DFT results

crystal, system, theory, remark, ¹⁷O NMR quadrupolar coupling parameter C_Q [MHz]
"amorphous multicomponent oxide with In, Ga and Zn cations in a mole ratio of 3:1:1", "O atom (bonded to 1 In and 2 Zn; 2.91 Å from the defect) at an O vacancy (charge +2; the missing O was bonded to 3 In and 1 Zn; nearest metals Zn at 2.1 Å, In at 2.3 Å, In at 2.4 Å, In at 2.6 Å and Ga at 3.8 Å)", LAK on r²SCAN geometries, such values missed their lab check; a learned potential made the glass, 4.12
amorphous InGaZnO4, "O atom (bonded to 1 In and 3 Zn; 2.32 Å from the defect) at an O vacancy with one H 2.7 Å away (charge -1; as H on metal; the missing O was bonded to 1 In and 3 Zn; the metals nearest to the vacant site are In at 1.4 Å, Zn at 2.2 Å, Zn at 2.4 Å, Zn at 3.0 Å and In at 3.2 Å)", HSE06 on r²SCAN geometries, "such values missed their lab check; a learned potential made the glass; metals trap two of the electrons, and in HSE06 such forms are almost never as stable as charge +1; includes a lasting rearrangement of the glass", -2.69